DFT results

Compound	Symmetry	Theory	Result
C₁₃H₂₁Cl₂Ir	P1̄	r2SCAN+rVV10 shifted to the HSE06 gap	RI (long-wavelength limit) 1.77; electronic part of the relative permittivity (ε_el) 3.14; n at 589 nm 1.81; static electronic birefringence 0.106; birefringence (λ = 589 nm) 0.125; Abbe number (ν_d) 30
Mg14NiCoO16	Pmmm	r2SCAN+U shifted to the HSE06 gap	RI (long-wavelength limit) 1.74; electronic part of the relative permittivity (ε_el) 3.03; n at 589 nm 1.76; static electronic birefringence 0.018; birefringence (λ = 589 nm) 0.021; Abbe number (ν_d) 52
Na2TeF6	P-31m	r2SCAN shifted to the HSE06 gap	RI (long-wavelength limit) 1.59; electronic part of the relative permittivity (ε_el) 2.53; n at 589 nm 1.62; static electronic birefringence 0.006; birefringence (λ = 589 nm) 0.005; Abbe number (ν_d) 29
RhHg₂KF₈	P2/m	r2SCAN shifted to the HSE06 gap	RI (long-wavelength limit) 1.77; electronic part of the relative permittivity (ε_el) 3.12; n at 589 nm 1.82; static electronic birefringence 0.151; birefringence (λ = 589 nm) 0.199; threshold energy for direct absorption of 1 per micrometer 2.95 eV
Fr2PoBr2Cl4	I4/mmm	r2SCAN shifted to the HSE06 gap + SOC	RI (long-wavelength limit) 2.05; electronic part of the relative permittivity (ε_el) 4.20; n at 589 nm 2.21; static electronic birefringence 0.147; birefringence (λ = 589 nm) 0.253; Abbe number (ν_d) 6.0
C₂₆H₃₂Cl₂N₄NiO₂	P1̄	r2SCAN+rVV10 shifted to the HSE06 gap	RI (long-wavelength limit) 1.77; electronic part of the relative permittivity (ε_el) 3.15; n at 589 nm 1.81; static electronic birefringence 0.142; birefringence (λ = 589 nm) 0.155; Abbe number (ν_d) 28
Li4BaB2N4	P-1	r2SCAN shifted to the HSE06 gap	RI (long-wavelength limit) 1.99; electronic part of the relative permittivity (ε_el) 3.97; n at 589 nm 2.05; static electronic birefringence 0.114; birefringence (λ = 589 nm) 0.126; Abbe number (ν_d) 26
ordered SrI₀.₅Br₁.₅	R3̄m	r2SCAN+rVV10 shifted to the HSE06 gap	RI (long-wavelength limit) 1.77; electronic part of the relative permittivity (ε_el) 3.15; n at 589 nm 1.81; static electronic birefringence 0.021; birefringence (λ = 589 nm) 0.021; Abbe number (ν_d) 31